First-principles data

compound & space group & system & theory & remark & result & experimental value \\
\hline
chalcopyrite-type ZnGeP$_{2}$ & - & - & WC & doubtful: it includes the strain energy of another functional's geometry & formation energy per atom -0.22 eV/atom & formation enthalpy = -96.7 kJ/mol \\
Cs$_{2}$HgPbS$_{4}$ & C2 & - & r²SCAN & doubtful: two programs disagree under PBEsol & hole eff. mass (directional harmonic avg.) 2.213 mₑ & - \\
TaMo3 & P4/nmm & - & r²SCAN & - & resistivity ρ at 300 K 4.7 μΩ·cm & - \\
Cs$_{2}$SrH$_{4}$ & I4/mmm & lattice parameters set to Cs$_{2}$CaH$_{4}$ values & r²SCAN & without LO-TO splitting & highest-frequency Γ mode without LO–TO splitting 1310 1/cm & - \\
ordered Al$_{0.5}$Ga$_{0.5}$N & P4/mmm & - & HSE & doubtful: it includes the strain energy of another functional's geometry & enthalpy of mixing ΔH$_{mix}$ from the Fm$\bar{3}$m end members AlN and GaN 37.61 meV atom⁻¹ & - \\
KPS$_{3}$ & Immm & - & GGA-PBEsol & - & cell volume per atom 25.4 A^3/atom & - \\
CsKCd$_{2}$Cl$_{4}$Br$_{2}$ & I4/mmm & - & GAM & - & cell volume per atom 32.4 A^3/atom & - \\
Mg$_{2}$SnTe$_{3}$ & P$\bar{3}$m1 & - & PET-OMat-S (machine-learned potential) & - & formation energy per atom -0.63 eV/atom & - \\